1. orthorhombic Sc₂ZrZn₅ [Amm2]: r²SCAN states at the Fermi level 0.54 per eV per atom
2. tetragonal K₂AlH₄F [P4/mmm]: r²SCAN shifted to the HSE06 gap refractive index at long wavelengths 1.56, electronic permittivity 2.42, refractive index at 589 nm 1.58, birefringence at long wavelengths 0.065, birefringence at 589 nm 0.077, Abbe number 30
3. orthorhombic MgZnO₂ [Pna2₁]: r²SCAN distance to the next valence band 0.00 eV
4. rhombohedral SrPd₄In₂Ga [R3̄m]: r²SCAN field gradient Vzz (Sr) -3.03 ×10²¹ V/m², field gradient's asymmetry (Sr) 0.00, quadrupole coupling size (Sr) 22.3 MHz, highest NQR line (Sr) 3.72 MHz, field gradient Vzz (In) 10.9 ×10²¹ V/m², field gradient's asymmetry (In) 0.00
5. orthorhombic LuCu₂ [Imma]: r²SCAN width of hyperbolic range 0.00 eV, mean interband ε2 from 800 to 2500 nm 48
6. Sc6As2SeS3 [C2/m]: HSE06 theoretical band gap 0.00 eV
7. rhombohedral PdGeF₆ [R3̄]: r²SCAN shifted to the HSE06 gap onset of direct absorption at 1 per μm 4.38 eV, theoretical onset above band gap 0.05 eV, onset of direct absorption at 10 per μm 5.29 eV, direct absorption at 589 nm 0.00 per μm, efficiency of an ideal solar cell 0.5 μm thick by direct absorption 0.0 %
8. monoclinic CsPaSe₂ [P2₁/m]: r²SCAN+rVV10 theoretical band gap with spin-orbit coupling 0.00 eV
9. Mn2Pd4InSn [R-3m]: r²SCAN nearest neighbours (Mn–Pd) 2.75 Å, nearest neighbours (Pd–Sn) 2.75 Å, nearest neighbours (Pd–In) 2.77 Å
10. trigonal NiIr₂ [P3̄m1]: r²SCAN volume 13.2 Å³ per atom
11. trigonal Sr₃MgSb₂O₉ [P3̄m1]: r²SCAN bulk modulus 145 GPa
12. tetragonal La₂Zn₃InGa₄ [P4̄m2]: r²SCAN field gradient Vzz (La) 5.57 ×10²¹ V/m², field gradient's asymmetry (La) 0.31, quadrupole coupling size (La) 27.7 MHz, highest NQR line (La) 5.89 MHz, field gradient Vzz (In) -8.33 ×10²¹ V/m², field gradient's asymmetry (In) 0.00
13. orthorhombic Sc₄SnGeN [Cmcm]: r²SCAN mean Bader charge (Sc) 1.54 e, mean Bader charge (Sn) -2.07 e, mean Bader charge (Ge) -2.12 e, mean Bader charge (N) -1.99 e
14. AcPt3Zn2 [P6/mmm]: r²SCAN interband ε2 (0.5 eV) 62, interband ε2 (0.75 eV) 46, interband ε2 (1 eV) 40, interband ε2 (1.25 eV) 23, interband ε2 (1.5 eV) 18, interband ε2 (2 eV) 16
15. monoclinic Rb₃Mn₂Cl₉ [C2/c]: r²SCAN+U+rVV10 electrons per atom (filled shells, Rb 4p) 6.0, band centre from the valence band top (filled shells, Rb 4p) -9.08 eV, electrons per atom (filled shells, Mn 3d) 5.1, band centre from the valence band top (filled shells, Mn 3d) -3.72 eV, electrons per atom (filled shells, Cl 3p) 5.6, band centre from the valence band top (filled shells, Cl 3p) -2.02 eV
16. Sc4Co2Ni [R-3m]: r²SCAN mean Bader basin volume (Sc) 12.2 Å³, mean Bader basin volume (Co) 25.7 Å³, mean Bader basin volume (Ni) 19.3 Å³
17. orthorhombic SnGeSe₂ [Pmc2₁]: r²SCAN+rVV10 mean electron effective mass 0.35 electron masses
18. triclinic Zn₄Al₃ [P1̄]: r²SCAN states at the Fermi level per eV per atom of its element (Zn 3d) 0.012, states at the Fermi level per eV per atom of its element (Al 3p) 0.30
19. RbBO2 [R-3c]: HSE06 theoretical least direct gap 5.72 eV, theoretical band gap with spin-orbit coupling 5.72 eV
20. tetragonal Ni₂CuSb [I4/mmm]: r²SCAN mean Bader basin volume (Ni) 11.6 Å³, mean Bader basin volume (Cu) 11.3 Å³, mean Bader basin volume (Sb) 17.4 Å³
21. rhombohedral Y₄Ir₃Ag [R3̄m]: r²SCAN elastic constant (C11) 180 GPa, elastic constant (C12) 94.8 GPa, elastic constant (C13) 87.4 GPa, elastic constant (C33) 182 GPa, elastic constant (C44) 42.9 GPa, elastic constant (C14) -5.5 GPa
22. monoclinic CsAcVS₄ [P2₁/m]: r²SCAN+rVV10 electrons per atom (filled shells, Cs 5p) 6.0, band centre from the valence band top (filled shells, Cs 5p) -8.79 eV, electrons per atom (filled shells, Ac 6d) 1.8, electrons per atom (filled shells, Ac 5f) 0.4, band centre from the valence band top (filled shells, Ac 5f) -3.05 eV, electrons per atom (filled shells, V 3d) 3.7
23. hexagonal CaPt₂Cu₃ [P6/mmm]: r²SCAN absorption of a small sphere in water (400 to 700 nm) 22 μm²/μm³, absorption of a small sphere in water (700 to 1350 nm) 6.0 μm²/μm³
24. PdHfF6 [R-3]: r²SCAN distance to the next valence band of its spin 0.01 eV
25. orthorhombic ScHf₂Co [Pnma]: r²SCAN states at the Fermi level per eV per atom of its element (Sc 3d) 0.66, states at the Fermi level per eV per atom of its element (Hf 5d) 0.82, states at the Fermi level per eV per atom of its element (Co 3d) 0.51
26. cubic U₄Ru₇Ge₆ [Im3̄m]: r²SCAN site moments (U) 1.87 μB
27. rhombohedral Pt₄AuZn₁₀ [R3̄m]: r²SCAN volume 17.3 Å³ per atom
28. tetragonal Ca₂Au₃ZnAl₄ [P4̄m2]: r²SCAN electrons per atom (filled shells, Au 5d) 9.6, band centre from the Fermi level (filled shells, Au 5d) -5.56 eV, electrons per atom (filled shells, Zn 3d) 10, band centre from the Fermi level (filled shells, Zn 3d) -7.64 eV, electrons per atom (filled shells, Al 3p) 2.7, band centre from the Fermi level (filled shells, Al 3p) -3.03 eV
29. rhombohedral Ti₂Mn₃Fe [R3̄m]: r²SCAN mean Bader charge (Ti) 1.26 e, mean Bader charge (Mn) -0.55 e, mean Bader charge (Fe) -0.86 e
30. triclinic C₁₇H₁₄O₃S₂ [P1̄]: r²SCAN+rVV10 electron mass (at 9° from a) 3.7 m_e, electron mass (at 15° from b) 5.0 m_e, electron mass (at 2° from the normal to the ab plane) 34 m_e
31. monoclinic Cu₄Au₃Ga₂ [C2/m]: r²SCAN plasma frequency 6.69 eV, rms Fermi velocity 9.68 ×10⁵ m/s, resistivity times mean free path 11.1 ×10⁻¹⁶ Ω m², lowest plasma frequency 6.17 eV, highest plasma frequency 7.25 eV, resistivity times mean free path along best axis 9.93 ×10⁻¹⁶ Ω m²
32. SrBiF7 [P21/m]: r²SCAN hole mass (along b) 3.2 m_e, hole mass (at 2° from [10−1]) 6.6 m_e, hole mass (at 21° from [101]) 13 m_e